Compound  Symmetry  System  Method  Remark  Result
SrPd3P  C2/m  neutral native P interstitial, 30-site supercell  HSE06  -  density of states N(E) averaged over approximately EF ± 0.4 eV 0.255 states/eV per atom
Sc4PtPd2Zn  R-3m  Hf substituting for Sc (14-fold site), 1 in 16  PBEsol  -  density of states N(E) averaged over approximately EF ± 0.4 eV 0.760 states/eV per atom
La2SnGe2  P4/mbm  -  PET-MAD-S 1.6 (machine-learned potential)  -  atomic volume 26.3 Å3/atom
Ti2Co3NiAl10  Amm2  -  HSE12s  -  atomic volume 13.4 Å3/atom
PdSe  P42/m  Hf substituting for Pd (site 1 of 3), site fraction 1/16  PET-OMAD-S (machine-learned potential)  -  substitution energy -2.44 eV
La6Ru6Zn2Cd  Immm  -  BEEF-vdW  doubtful: it includes the strain energy of another functional's geometry  mixing energy relative to La2Ru2Zn and La2Ru2Cd in the Immm structure 4.735 meV/atom
Co5GaC2  Immm  -  MACE-MPA-0 (machine-learned potential)  not the ground state  atomic volume 9.4 Å3/atom
Hg2Zn4SeTe5  P3m1  neutral Zn-on-Hg antisite defect (next to 3 Se and 1 Te), 48-site supercell  HSE06  -  average outward breathing displacement of the defect's nearest neighbours -0.139 Å; maximum displacement of a host atom from its unrelaxed position 0.164 Å